Calculations on the reaction OH* + benzotriazole → C6H4N3* + H2O on SiOCH, modeled as methylated amorphous SiO₂ with 2.8 Si-CH₃ and 1.4 OH per nm² (1.45 nm² cell, gas at 10 Pa) with transition-state theory on HSE06-D3(BJ)//r²SCAN+rVV10 (remark: r2SCAN+rVV10 missed its lab check on sticking probabilities; one patch of a glass that a learned potential made; the slab may have a lower form) yield a lg(r_net / s⁻¹) per site, competing pathways excluded, T = 150 °C of -8.0, a lg(r_net / s⁻¹) per site, competing pathways excluded, T = 250 °C of -6.8, a lg(r_net / s⁻¹) per site, competing pathways excluded, T = 350 °C of -6.0 and a lg(r_net / s⁻¹) per site, competing pathways excluded, T = 450 °C of -5.5.
Calculations on the reaction C5H9O2* + H* → tBuCOOH at a full inhibitor layer of pivalic acid (bound by tBuCOOH + OH* → C5H9O2* + H2O; 3.6 per nm²) on amorphous Al2O3 with 7.2 OH per nm² (1.11 nm² cell) with transition-state theory on r²SCAN+rVV10 (remark: this method missed its lab check on layers' densities and losses; one patch of a glass that a learned potential made; the loss may only thin the layer; the slab has a lower form) yield a lg(r_net / s⁻¹) per site, competing pathways excluded, T = 150 °C of 0.2, a lg(r_net / s⁻¹) per site, competing pathways excluded, T = 250 °C of 3.8, a lg(r_net / s⁻¹) per site, competing pathways excluded, T = 350 °C of 6.0 and a lg(r_net / s⁻¹) per site, competing pathways excluded, T = 450 °C of 7.3.